First-principles data

| formula | space group | system | theory | remark | result |
|---|---|---|---|---|---|
| RhPd8 | I4/mmm, no. 139 | ε_biax = +2.25% in the (001) plane | SCAN | - | electronic density of states near the Fermi level (within about 0.2 eV) 2.061 states/eV per atom |
| Zr2FeSi3 | P6_3/mmc, no. 194 | - | GGA-PBEsol | - | E_f -0.78 eV atom⁻¹ |
| SrCaZr2O6 | P4/mmm, no. 123 | - | DFT-LDA | doubtful: it includes the strain energy of another functional's geometry | E_f -3.67 eV atom⁻¹ |
| Hf4WCN4 | I4mm | - | GGA-PBEsol | - | volume 11.2 Å3/atom |